Calculated properties

At the transition-state theory on rev-vdW-DF2//r²SCAN+rVV10 level, MoO2Br2 adsorbed on a full inhibitor layer of bis(dimethylamino)dimethylsilane (bound by SiMe2(NMe2)2 + H* → SiC4H12N* + C2H7N; 2.1 per nm²) on non-crystalline SiO2 with 4.1 surface OH groups per square nanometer (1.45 nm² slab cell, gas phase at 10 Pa) (remark: not checked against measurements; one patch of a glass that a learned potential made; the slab has a lower form; with estimated vibrations) shows a log10 of the equilibrium fractional coverage by the intact molecule, ignoring reactions (400 °C) of -8.9.
According to transition-state theory on ωB97M-V//r²SCAN+rVV10, bis(ethylcyclopentadienyl)ruthenium adsorbed on a full inhibitor layer of benzotriazole (bound by benzotriazole + NH2* → C6H4N3* + NH3; 3.4 per nm²), less one molecule per cell, on amorphous Si3N4 surface with 4.3 NH2 nm⁻² and 4.3 NH nm⁻² (1.16 nm² slab cell, gas phase at 10 Pa) (remark: not checked against measurements; one patch of a glass that a learned potential made; the slab has a lower form; with estimated vibrations) has a log10 of the equilibrium fractional coverage by the intact molecule, ignoring reactions (250 °C) of -2.3.
According to transition-state theory on ωB97M-V//r²SCAN+rVV10, (3-aminopropyl)triethoxysilane adsorbed on non-crystalline Al2O3 with 7.2 surface OH groups per square nanometer (1.11 nm² slab cell, gas phase at 10 Pa) (remark: not checked against measurements; crowded by its periodic images; one patch of a glass that a learned potential made; the slab has a lower form) has a log10 of the equilibrium fractional coverage by the intact molecule, ignoring reactions (250 °C) of 0.0.
According to transition-state theory on r²SCAN+rVV10, bis(ethylcyclopentadienyl)ruthenium adsorbed on a full inhibitor layer of ethanol (bound by EtOH → C2H5O* + ½ H2; 4.7 per nm²), less one molecule per cell, on pristine Cu(111) (1.48 nm² slab cell, gas phase at 10 Pa) (remark: not checked against measurements; with estimated vibrations) has a log10 of the equilibrium fractional coverage by the intact molecule, ignoring reactions (250 °C) of -7.8.
At the transition-state theory on r²SCAN+rVV10 level, tetrakis(ethylmethylamido)hafnium adsorbed on a full inhibitor layer of trimethoxy(propyl)silane (bound by Si(nPr)(OMe)3 → SiC5H13O2* + CH2O* + ½ H2; 2.0 per nm²), less one molecule per cell, on pristine W(110) (1.48 nm² slab cell, gas phase at 10 Pa) (remark: not checked against measurements; the reference layer relaxed to a lower form; with estimated vibrations) shows a log10 of the equilibrium fractional coverage by the intact molecule, ignoring reactions (250 °C) of -4.3.
According to transition-state theory on rev-vdW-DF2//r²SCAN+rVV10, bis(tert-butylimido)bis(dimethylamido)molybdenum adsorbed on a full inhibitor layer of (dimethylamino)trimethylsilane (bound by SiMe3(NMe2) → SiC5H14N* + ½ H2; 2.0 per nm²) on pristine Mo(110) (1.54 nm² slab cell, gas phase at 10 Pa) (remark: not checked against measurements; the inhibitors move aside, over an unknown barrier; with estimated vibrations) has a log10 of the equilibrium fractional coverage by the intact molecule, ignoring reactions (250 °C) of -6.3.
At the transition-state theory on ωB97M-V//r²SCAN+rVV10 level, (cyclopentadienyl)trimethoxohafnium adsorbed on non-crystalline HfO2 with 6.7 surface OH groups per square nanometer (1.19 nm² slab cell, gas phase at 10 Pa) (remark: not checked against measurements; one patch of a glass that a learned potential made) shows a log10 of the equilibrium fractional coverage by the intact molecule, ignoring reactions (250 °C) of 0.0.
According to transition-state theory on optB88-vdW//r²SCAN+rVV10, tricarbonyl(trimethylenemethane)ruthenium adsorbed on a full inhibitor layer of 2,2,6,6-tetramethyl-3,5-heptanedione (enol) (bound by Hthd → C11H19O2* + ½ H2; 1.9 per nm²), less one molecule per cell, on pristine Ru(0001) (1.57 nm² slab cell, gas phase at 10 Pa) (remark: not checked against measurements; with estimated vibrations) has a log10 of the equilibrium fractional coverage by the intact molecule, ignoring reactions (250 °C) of -2.3.